Computed values

Crystal  Symmetry  System  Theory  Density of states N(E) averaged over approximately E_F ± 0.4 eV [states/eV per atom]
Mg2Rh5B4  Fmmm  -  LDA (VWN)  0.313
Sr₃HfNb₂O₉  P4/mmm  neutral Nb vacancy, 30-atom supercell  rMS-RPBEl  0.422